At the transition-state theory on r2SCAN+rVV10 level, the reaction Si-O + H2 → Si-H + H-O of one molecule with one Si-O bond in SiO2 glass of ordinary density modelled by the bond-switching method (one bond selected for low E_product, r = 1.64 Å, θ(Si–O–Si) = 143°, nearest neighbors of attacked Si: 4 O, of leaving O: 2 Si) (remark: not checked against measurements; the glass is a bond-switching model; may be several orders of magnitude too high; no tunnelling or back reaction) shows a log10 of the reaction rate constant k in s⁻¹ at 25 °C, starting from the molecular precursor state beside the bond of -28.2 and a log10 of the reaction rate per bond in s⁻¹ at 25 °C, in equilibrium with the gas at 1 bar of -29.6. According to TASK, a single aluminum vacancy near the interface of fully strained Al0.5Ga0.5N on (0001)-oriented GaN (1.6 Å deep on the Al0.5Ga0.5N side of interface 1 with Ga-polar (0001) GaN, 4 N neighbours) (remark: one site in one model; the defect moves or rebonds away from this site; the same calculation in HSE06 missed its lab check) has a disproportionation energy U_eff for 2 D^q → D^(q+1) + D^(q−1), q = +3 of 1.08 eV. At the HSE06 level, an N dangling bond back-bonded to two Si with F added, near the interface of Si3N4 with the polar faces of GaN (5.4 Å into amorphous Si3N4 from interface 1 (Ga face, (0001), of GaN)) (remark: one site in one model; shallow levels aren't counted; a lower structure may be missing; the passivant doesn't stay bonded at the defect; the defect moves or rebonds away from this site; a nearby site is lower; a lower state of another sort isn't counted) shows an equilibrium charge state with E_F = E_VBM of GaN of 0.00 e and a most stable defect charge when the Fermi energy is at the bottom of the GaN conduction band of -2 e. According to HSE06, silicon on the boron site paired with a boron vacancy defect in h-BN (No. 194) (at the measured lattice, charge -1, spin 1/2, about C1 symmetry, nucleus: B with 3 N at 1.40 to 1.47 Å, 1.4 Å from the atom with the most spin) (remark: in a test radical the isotropic part was over 25% off the all-electron value) has an isotropic hyperfine parameter a for ¹¹B of -8.73 MHz and a b(¹¹B) (A∥ = a + 2b) of 4.84 MHz. According to r2SCAN+rVV10, the ligand transfer O* + PF5 → O-PF4* + F*, which hands F to a top Mg atom (originally bonded to 5 O) on bare MgO(100) (1.41 nm² cell) (remark: includes a rearrangement of the surface) has a change in zero-point energy from the separated reactants to the product of 0.02 eV. At the ωB97M-V/SMD//B3LYP-D4 level, the aqueous cleavage of the Si-O bond of Si(OH)3-OB(OH)3⁻ (a cluster model of borosilicate glass) by F⁻ with NH4⁺ (explicit solvation by 3 extra waters, 1 molar etchant in preassociated form, associative channel) (remark: this method missed its lab check) shows a free energy of the pre-reaction complex with respect to the isolated reactants at 25 °C of 3.6 kJ mol⁻¹, a G(TS1) − G(separated reactants) for Si–F formation at 25 °C of 44.1 kJ mol⁻¹, a ΔG of the first intermediate (adduct) vs. separated reactants at 25 °C of 35.2 kJ mol⁻¹, a G_rel of intermediate 2 (adduct, 25 °C, reference: reactants at infinite separation) of 36.0 kJ mol⁻¹, a G(TS3, Si-O breaking) − ΣG(isolated reactants) at 25 °C of 42.9 kJ mol⁻¹ and a product-complex free energy at 25 °C, referenced to the free reactants of 30.8 kJ mol⁻¹. According to r2SCAN on HSE06 geometries, copper on the zinc site paired with nitrogen on the oxygen site in wurtzite ZnO (No. 186) (charge -1, spin 1/2, about C3v symmetry, nucleus: Cu with 1 N at 1.87 Å and 3 O at 2.04 Å, part of the defect and with the most spin) (remark: transition-metal guests' couplings missed their lab check; much of the isotropic part may be the PAW potential's error; the orbital term is left out, and may be large) has a ⁶³Cu isotropic hyperfine constant of 60.7 MHz. At the r2SCAN level, titanium on the hafnium site paired with the nitrogen interstitial in monoclinic HfO2 (No. 14) (charge state +3) shows a q_Bader(Hf) for one atom 3.7 Å from the defect center of 2.65 e and a q_Bader(Hf) for one atom 3.8 Å from the defect center of 2.64 e. According to RPBE on rescaled r2SCAN geometries, an unsupported Ø 1.36 nm nanowire with [110] axial orientation, made of ScAl (No. 221) (36 atoms/cell, cell formula Al18Sc18) (remark: functionals differ widely on its moments) has a density of states at the Fermi level of 0.657 states/(eV atom). According to ωB97M-V//ωB97X-D3(BJ), the gas-phase protolysis Ni(CH2CHCH2)Cp + HBr → Ni(CH2CHCH2)Br + CpH has a κ_Eck at 100 °C for the highest-lying TS of 1.4, a κ_Eck at 200 °C for the highest-lying TS of 1.2, a κ_Eck at 300 °C for the highest-lying TS of 1.1 and a κ_Eck at 400 °C for the highest-lying TS of 1.1. According to BEEF-vdW on rev-vdW-DF2 geometries, an ordered monolayer of the carboxylic acid C13H23F3O2 (R-COOH → RCOO* + ½ H2, R = 12,12,12-trifluorododecyl) on bare W(110) (3.54 molecules per nm², 1 per cell) (remark: this kind of calculation missed its lab check; such changes were mostly too negative; a carboxylate has bent over, and binds through its carbon too) has a WF shift vs. uncoated substrate of -0.12 eV. At the ωB97X-D3(BJ) level, the TS of the protolysis ZrCl4(g) + PH3(g) → Zr(PH2)Cl3(g) + HCl(g) (singlet PES) shows a distance between the H and Cl atoms of the bond being made of 1.44 angstrom and a Mayer bond order of the developing hydrogen–chlorine bond of 0.60. At the r2SCAN+rVV10//rev-vdW-DF2 level, SiH3SiH2 adsorbed on Ni/Si-terminated NiSi(111) precovered with 1.9 dmap per nm² (1.54 nm² cell, dmap: 1-dimethylamino-2-propoxide) (remark: the same calculation in rev-vdW-DF2 missed its lab check on clean surfaces; the layer has a lower arrangement that the search missed; the clean surface's cell may differ in width) shows an adsorption energy relative to that on the clean surface (positive = destabilized) of 0.24 eV. At the HISS level, arsenic on a lattice site paired with the hydrogen interstitial in C (No. 227) (spin magnetic moments of 1 and 0 μB in charge states +1 and 0, respectively, metastable in charge state +1) (remark: the pair isn't bound at some charges; such barriers missed their lab check, and real ones can be far lower) shows a Marcus barrier for hole capture in charge state 0 of 1.67 eV. At the r2SCAN+rVV10//rev-vdW-DF2 level, the reaction SiH3N(CH3)2* → N(CH3)2* + SiH3* on Si-terminated MnP-type RhSi(011) (axes b < a < c) precovered with 10.1 F per nm² (1.58 nm² cell) (remark: the same calculation in rev-vdW-DF2 missed its lab check on clean surfaces' barriers; the surface itself rearranges; the layer rearranges into a lower form than its reference; it may split as it lands; the layer has a lower arrangement that the search missed; the barrier may be far too high, as the path may not begin at the reactant's lowest pose; counts from the reactant's rearranged layer; the top may be too high, as its layer is in a higher form than the reactant's; may include a further rebuilding of the surface; only an estimate, as no saddle converged; further bonds break past the saddle) shows a transition-state energy relative to the adsorbed reactant of 0.23 eV. According to PBEsol, the band of the Ge-B stretch of BH2 bonded to two Ge (the higher in wavenumber of 2 such; one mode per cell) at the reacting site after the step BH3(g) → BH2* + H* (at the two atoms of one dimer (bare Ge and bare Ge)) on pristine Si(001)(2×1) (2.4 nm² supercell) (remark: the product may have lower forms) has a harmonic vibrational frequency of 581 cm^-1. At the r2SCAN level, an O atom (bonded to 3 In and 1 Zn; 2.92 Å from the defect) at an O vacancy holding two H (charge 0; as two H on metals; the missing O was bonded to 2 In and 2 Zn; nearest metals Zn at 2.0 Å, In at 2.1 Å, Zn at 2.5 Å, In at 2.7 Å and In at 3.4 Å) in a-In-Zn-O (cation ratio In:Zn = 1:1) (remark: not checked against measurements; a learned potential made the glass; the structure isn't a minimum in HSE06; with the core hole its sign may differ) shows an initial-state O 1s core-level shift (CLS) from the mean O binding energy in the defect-free film of 0.07 eV and an initial-state O 1s core-level shift (CLS) from the same atom's binding energy in the pristine structure of -0.17 eV. At the r2SCAN level, a Ge vacancy near the interface of SiO2 on Si0.75Ge0.25(110) strained to Si (2.8 Å into the Si0.75Ge0.25 from interface 1, at a site bonded to 4 Si, Fermi level at the VBM of Si0.75Ge0.25, against Ge) (remark: one site in one model; not checked against measurements) shows a ΔH_f (q = -1) of 4.08 eV. At the r2SCAN level, Ca at the Σ3 (111)[1-10] symmetric tilt grain boundary of bcc Mo (ground-state solute position, one solute per 0.69 nm² of boundary) shows a distance from the Ca solute to the nearest Mo atom of 2.89 angstrom, a net atomic charge of the Ca solute (Bader) of 1.17 e and a V_Voronoi of the Ca solute of 19.8 Å^3. According to rev-vdW-DF2, the reaction IrCp(CO)2(g) + 5/2 NH3(g) → Ir(s) + 5/2 C2H4(g) + 2 CO(g) + 5/4 H2(g) + 5/4 N2(g) (remark: this method missed its lab check, putting depositions too far uphill) has a ΔE_elec of reaction of 3.16 eV, a reaction free energy ΔG(T = 200 °C, p_i = 1 bar for each gas) of 0.21 eV, a reaction free energy ΔG(T = 300 °C, p_i = 1 bar for each gas) of -0.30 eV and a reaction free energy ΔG(T = 400 °C, p_i = 1 bar for each gas) of -0.81 eV. According to HSE06 on r2SCAN geometries, an O atom (bonded to 1 Ga and 2 Zn; 3.98 Å from the defect) at interstitial H (charge +1; as a hydroxyl; nearest metals Zn at 2.4 Å, Ga at 2.4 Å, Zn at 2.5 Å, Zn at 2.7 Å and Ga at 2.9 Å) in a-Ga-Zn-O (cation ratio Ga:Zn = 1:2) (remark: such values missed their lab check; a learned potential made the glass; the sign means little, as η is near 1) has an oxygen-17 quadrupolar coupling C_Q of 5.09 MHz. According to G0W0@ωB97X-D3(BJ)//ωB97X-D3(BJ), gaseous Ga(dmae) (name: (2-dimethylaminoethoxo)gallium) (remark: not checked against measurements) has a binding energy of occupied level 8 counted down from the HOMO, degenerate levels counted once of 14.4 eV, a binding energy of occupied level 9 counted down from the HOMO, degenerate levels counted once of 14.6 eV, a binding energy of occupied level 10 counted down from the HOMO, degenerate levels counted once of 15.3 eV, a binding energy of occupied level 11 counted down from the HOMO, degenerate levels counted once of 16.3 eV, a binding energy of occupied level 12 counted down from the HOMO, degenerate levels counted once of 17.0 eV and a binding energy of occupied level 13 counted down from the HOMO, degenerate levels counted once of 19.4 eV. At the r2SCAN level, an O atom (neighbours Zn at 1.87 Å (which has 4 O), In at 2.08 Å (5 O), In at 2.12 Å (5 O); 2.62 Å from the defect) at an O vacancy holding one H (charge -1; as H on metal; the missing O was bonded to 3 In and 1 Zn; nearest metals In at 2.0 Å, In at 2.0 Å, Zn at 2.3 Å, In at 2.5 Å and In at 3.7 Å) in amorphous multicomponent oxide with In, Ga and Zn cations in a mole ratio of 5:1:3 (remark: not checked against measurements; a learned potential made the glass; it may ionize in a larger cell; metals trap two of the electrons, and in HSE06 such forms are almost never as stable as charge +1; without the cell's charged background, about 0.2 eV higher per unit of positive charge; with the core hole its sign may differ) shows an initial-state O 1s core-level shift (CLS) from the mean O binding energy in the defect-free film of -0.56 eV and an initial-state O 1s core-level shift (CLS) from the same atom's binding energy in the pristine structure of -0.49 eV. At the PBE0-D3(BJ)//ωB97X-D3(BJ) level, the gas-phase reaction Rh(NH2)2F4 + NH3 → Rh(NH2)3F3 + HF (remark: the same calculation in ωB97M-V missed its lab check on activation energies) shows a quartet-path enthalpy barrier at 298 K measured from the separated reactants of 27.2 kJ mol⁻¹.